Computed values

Cd3SSe2Te3Zn3 [Cm, #8] by PBEsol → bulk modulus 51 GPa
Hf3Zr2TaN6 [P3m1] by PBEsol → bulk modulus 286 GPa
Cd5S2Se3TeZn [Pm, #6] by PET-MAD-S 1.6 (machine-learned potential) → bulk modulus 51 GPa
La-Sc-Pd compound LaScPd2 [P4/mmm, #123] by PBEsol → bulk modulus 95 GPa
HfZr2S6 (hafnium zirconium sulfide) [P-31m, #162] by LDA → bulk modulus 47 GPa
CsRb2Ag3Sb2 (cesium rubidium silver antimonide) [R-3m, #166] by PBEsol → bulk modulus 20 GPa
Pd-Ni-Cu-In compound PdNiCuIn2 [P3m1, #156] by MACE-MPA-0 (machine-learned potential) → bulk modulus 96 GPa
Ca-La-In compound CaLa3In8 [R3m, #160] by MACE-MPA-0 (machine-learned potential) → bulk modulus 43 GPa
SrAu2SnS4 (strontium gold tin sulfide) [I222, #23] by r2SCAN → bulk modulus 27 GPa
KBaSb (potassium barium antimonide) [P63/mmc, #194] by PBEsol → bulk modulus 25 GPa
CaBi2O4 (calcium bismuth oxide) [Fdd2, #43] by MACE-MPA-0 (machine-learned potential) → bulk modulus 81 GPa
FeRu3P4 (iron ruthenium phosphide) [C2, #5] by r2SCAN → bulk modulus 201 GPa
As2Ba4Se [Fd-3m, #227] by PET-OMat-S+D3(BJ) (machine-learned potential) → bulk modulus 26 GPa
Au2C3S2Se [P-1, #2] by PET-OMAD-S (machine-learned potential) → bulk modulus 23 GPa
InGa3AlSb5 (indium gallium aluminum antimonide) [Cm, #8] by PET-OMat-S (machine-learned potential) → bulk modulus 42 GPa
Co-Pt-Ni compound Co3Pt3Ni2 [Immm, #71] by EAM (force field) → bulk modulus 210 GPa
Sc8As3PSe4 [R-3m] by SevenNet-0 (machine-learned potential) → bulk modulus 76 GPa
C2OZr3 [C2/m, #12] by SevenNet-0 (machine-learned potential) → bulk modulus 215 GPa
Ti-Co-Zn compound Ti2CoZn [P4/mmm, #123] by PBEsol → bulk modulus 155 GPa
CaIn2Bi2 [P63/mmc] by PBEsol → bulk modulus 36 GPa
AlAu2Cu2In3Te8 [C2, #5] by PET-OMat-S (machine-learned potential) → bulk modulus 44 GPa
ScHfIr2 [Immm] by PBEsol → bulk modulus 203 GPa
Ti2V2CN3 [R-3m] by MACE-MPA-0 (machine-learned potential) → bulk modulus 268 GPa
ZrNb2MoS8 (zirconium niobium molybdenum sulfide) [Pmm2, #25] by rVV10 → bulk modulus 50 GPa
Co-Ni-Cu compound CoNi4Cu2 [C2/m, #12] by EAM (force field) → bulk modulus 163 GPa
CdGeP2 chalcopyrite by HSE06 → bulk modulus 75 GPa
Zr-Pt-Ag compound ZrPt6Ag [P4/mmm, #123] by HSE06 → bulk modulus 226 GPa
Se2Te3Zn5 [Imm2, #44] by PBEsol → bulk modulus 55 GPa
Sc-Fe-Rh compound Sc4FeRh3 [I4/mmm, #139] by PET-OMat-S (machine-learned potential) → bulk modulus 128 GPa
Nb3VMo2Al2 [C2] by PET-OMAD-S (machine-learned potential) → bulk modulus 167 GPa
ferroelectric LiO3Ta by PBEsol → bulk modulus 132 GPa [lab value: bulk modulus = 126.36 GPa (trigonal, 298 K, adiabatic, Hill average of single-crystal elastic constants)]
LaScO3 [P-6m2] by MACE-MPA-0 (machine-learned potential) → bulk modulus 111 GPa